Calculated properties

According to ωB97X-D3(BJ), the gas-phase ligand exchange TaCp(CO)4 + AlH3 → TaH(CO)4 + AlH2Cp has a Ta-H distance (new bond in the first product) of 1.87 Å, a Ta-H Mayer bond order (new bond in the first product) of 0.96, a Hirshfeld charge on the Ta in the first product of 0.35 e, a Al-C distance (new bond in the second product) of 2.23 Å, a Al-C Mayer bond order (new bond in the second product) of 1.88 and a Hirshfeld charge on the Al in the second product of 0.40 e. At the binary-encounter-Bethe (BEB) theory on Hartree-Fock orbitals with an ωB97M-V threshold level, gaseous ZrBr (name: zirconium monobromide) (remark: not checked against measurements; a ground state's spin is unsure) shows an electron-impact ionization rate coefficient (Maxwellian electrons, kT = 2 eV) of 2.2e-15 m³/s, an electron-impact ionization rate coefficient (Maxwellian electrons, kT = 3 eV) of 9.8e-15 m³/s, an electron-impact ionization rate coefficient (Maxwellian electrons, kT = 5 eV) of 3.8e-14 m³/s and an electron-impact ionization rate coefficient (Maxwellian electrons, kT = 10 eV) of 1.3e-13 m³/s. According to optB88-vdW on rev-vdW-DF2 geometries, an ordered monolayer of the thiol C12H26S (R-SH → RS* + ½ H2, R = dodecyl) on (10-10) face of bare ruthenium (3.49 molecules per nm², 2 per cell) (remark: not checked against measurements; noisy by about 0.05 eV) has a work function of the uncoated surface of 5.04 eV. According to DD-r2SCAN, an O dopant on a Sb site (O_Sb) in zinc-blende GaSb (space group F-43m, cubic) (net spin 0 μB at charge +1 and 1 μB at charge 0) (remark: one charge is never the lowest (negative U); such values missed their lab check) has a relaxation energy (charge +1, from the geometry of charge 0) of 0.35 eV, a Huang Rhys factor (charge +1, from the geometry of charge 0) of 33, an effective phonon energy (charge +1, along the +1/0 configuration coordinate) of 11 meV, a relaxation energy (charge 0, from the geometry of charge +1) of 0.19 eV, a Huang Rhys factor (charge 0, from the geometry of charge +1) of 18 and an effective phonon energy (charge 0, along the +1/0 configuration coordinate) of 10 meV. At the r2SCAN-D4/SMD//B3LYP-D4 level, the solution-phase reaction HF + Ti(OH)(OSiH3)3 → SiH3(OH) + TiF(OH)(OSiH3)2 (solvent: water) (undissociated molecules at 1 mol/L in pure water, no explicit solvent) (remark: checked against only a few measurements; the continuum hydrates HF too weakly) shows a Gibbs energy of reaction at 25 °C of -32.3 kJ/mol. At the ωB97M-V/SMD//B3LYP-D4 level, H3PO4-mediated Sn–O bond scission in the SnO2 model cluster Sn(OH)3-OSn(OH)3 in water (4 further explicit waters, etchant at 1 mol/L, a path on which the metal first binds the new group) (remark: this method missed its lab check; no saddle was found, so a constrained structure stands in for it; includes the metal's uptake of water; the metal may hold too few waters; forms with a further bridge, which can be much lower, were left out) shows a Gibbs energy of the second transition state relative to the separated reactants (Sn-O breaks, 25 °C) of -79.7 kJ/mol. At the RPBE//r2SCAN+rVV10 level, the reaction Zn(DME)* + 2 F* → Zn vacancy + ZnF2(DME)(g) (DME = 1,2-dimethoxyethane) at a top Zn atom (originally bonded to 5 F) on ZnF2(110) surface (1.65 nm² cell) (remark: not checked against measurements) shows a desorption energy of the etch product of 1.61 eV. At the r²SCAN level, a Si dangling bond (backed by two Si and one O) near the interface of SiO2 on Si(001) (1.2 Å into the Si from interface 1, total charge 0, reaction: Si• + NH3 → Si-NH2 + H) (remark: one path at one site in one model; the bonds that change differ from those named; the released atom ends up bonded, not free; only one step of a longer route, starting from an intermediate; the products have a lower arrangement; not checked against measurements) shows a reverse barrier of 0.38 eV.